Crystal, Symmetry, Case, Method, Remark, Result
cubic Y2O3, -, "complex of a F-for-O substitution and an Y vacancy (F_{O}–V_{Y}), charge -1, spin 1/2, on the Y site with 6 O at a mean 2.28 Å, about C1 symmetry, nucleus: O with 4 Y at 2.27 to 2.37 Å, 2.76 Å from the atom with the most spin", PBEsol on HSE06 geometries, this charge is never the stable one, isotropic ¹⁷O hyperfine coupling a -4.57 MHz; axial ¹⁷O hyperfine coupling b (A∥ = a + 2b) -12.7 MHz; quadrupole coupling eQVzz/h of ¹⁷O -0.95 MHz; net spin on the atom (in its Voronoi cell) 0.082 electrons
Mo, Im-3m, "(100) cleavage through a layer of substitutional Fe on Mo sites, Fe areal density 2.52 nm⁻², i.e. 1 per 4 in-plane primitive cells, uncharged cell, interlayer spacing 1.58 Å at the cut", RPBE on rescaled r2SCAN geometries, not checked against measurements; may be of another magnetic state; not fully relaxed, relaxed work of separation (both faces together) 5.59 J/m²
α-Ge, -, "complex of a B substitutional and interstitial O (B_{Ge}–O_{i}), at the measured lattice, charge -1, C1 but nearly Cs symmetry, local vibrational mode: the highest of 5, shared by the defect's O and B", HSE06, -, "harmonic wavenumber (64-site cell, one k-point) 1171 cm-1"
"slab model of the orthorhombic Pca21 ZrO2 (011) surface (free-standing, 8 cation layers)", -, "polar axis [001], F-substituted surfaces, 3 O per 38 Å² on each face exchanged for 2 F apiece", LDA on r2SCAN+rVV10 geometries, not checked against measurements, vacuum level at the polarization's positive face minus that at its negative face -0.32 eV